WNiPd3 intermetallic (space group Cm, no. 8) by r2SCAN -> density of states N(E) averaged over approximately EF ± 0.4 eV 0.732 states/eV per atom, highest Γ-point phonon frequency of the simulation cell 232.8 cm^-1, WPd4–WNi4 mixing energy (I4/m endmembers as reference) 43.11 meV atom⁻¹